First-principles data

mBEEF predicts that Br incorporated on the S sublattice (site 3 of 4) in Sn₃PbS₄ in #6 (1/16 substitution) (remark: doubtful: it includes the strain energy of another functional's geometry) has a ΔE_sub of 0.4 eV.